hydroxylated α-Al2O3(0001), with 15.3 bridging OH per nm², surface O atom (bonded to H and 2 Al, and to Ge of the adsorbate; donating 2 H bonds to O; 0.1 Å above the adsorbate-free surface's top heavy atom) beside intact adsorbed GeH2, coverage 0.73 per nm²; r2SCAN ΔSCF on r2SCAN+rVV10 geometries (remark: its lab check passed, but had no case like this); O 1s BE (vs. E_vac of the adsorbate-free surface, one-point calibration to experiment): 536.29 eV; O 1s core-level shift with respect to the substrate line: 2.05 eV; initial-state contribution to the O 1s core-level shift relative to the substrate peak: 1.82 eV; relaxation contribution to the O 1s chemical shift with respect to the substrate peak: 0.23 eV
(101) face of alpha-cristobalite SiO2 carrying 4.9 hydroxyls per square nanometre as single silanols, surface O atom (bonded to H and Si, and to Zn of the adsorbate; 0.1 Å below the adsorbate-free surface's top heavy atom) beside the adsorbed product of the step Zn-O-H* + Hf(NMe2)4 → Zn-O-Hf(NMe2)3* + HNMe2 (earlier: ZnMe2 binds at O-H and loses Me as CH4, then H2O replaces the grafted group's Me with OH, releasing CH4), surface coverage 0.61 nm⁻²; r2SCAN ΔSCF on r2SCAN+rVV10 geometries (remark: its lab check passed, but had no case like this; the product may have lower forms); O 1s BE (vs. E_vac of the adsorbate-free surface, one-point calibration to experiment): 539.21 eV; O 1s core-level shift with respect to the substrate line: 1.24 eV; initial-state contribution to the O 1s core-level shift relative to the substrate peak: 1.19 eV; relaxation contribution to the O 1s chemical shift with respect to the substrate peak: 0.05 eV
hydroxylated (0001) slab of hexagonal La2O3 (OH coverage: 10.0 nm⁻²), surface O atom (bonded to H and 2 La, and to Hf of the adsorbate; donating an H bond to O; 0.1 Å above the adsorbate-free surface's top heavy atom; one of 2 alike) beside the adsorbed product of the step O-H* + HfCl4 → O-HfCl3* + HCl, surface coverage 0.83 nm⁻²; PBEsol ΔSCF on r2SCAN+rVV10 geometries (remark: its lab check passed, but had no case like this; one of several forms of this termination; the surface is metastable, as it has a lower form; the product may have lower forms; a little less sure, as it converged slowly); O 1s BE (vs. E_vac of the adsorbate-free surface, one-point calibration to experiment): 534.74 eV
NiAl(110) (clean surface), O atom (bonded to H and C, and to Al of the surface; donating an H bond to O) of intact adsorbed hexafluoroacetylacetone (enol), surface coverage 1.08 nm⁻²; r2SCAN ΔSCF on r2SCAN+rVV10 geometries (remark: its lab check passed, but had no case like this); O 1s core-level binding energy relative to E_F (calibrated against one experimental peak): 533.18 eV